DFT results

1. a-InGaZnO<sub>4</sub> at a low density of 5.53 g/cm³, Ga atom (neighbours O at 1.84, 1.86 and 1.91 Å; nearest metal Zn at 2.70 Å; 1.58 Å from the defect) with the most spin in its sphere at an O vacancy (charge +1; the missing O was bonded to 2 Ga and 3 Zn; nearest metals Ga at 1.6 Å, Zn at 2.3 Å, Zn at 2.4 Å, Ga at 2.4 Å and Zn at 2.4 Å): HSE06 on r2SCAN geometries (remark: a learned potential made the glass; this form is never the stable one in HSE06) s-projected atomic spin population (PAW sphere) 0.087 electrons, p-projected spin density integrated over the atomic PAW sphere 0.083 electrons, l = 2 spin population in the atom's PAW augmentation sphere 0.017 electrons